GaAs (F-43m), N on As's site at the perfect screw dislocation, Burgers vector 1/2⟨110⟩, line along ⟨110⟩, core structure: glide set, reconstructed with a double period, one defect per 16.0 Å of line; r2SCAN; d_min(N–X) in bulk, X = any neighboring atom, charge state 0 2.07 angstrom; Löwdin partial charge of N in the bulk for the 0 charge state -0.71 e; defect-induced volume change upon relaxation in the bulk, charge 0 -29.3 Å³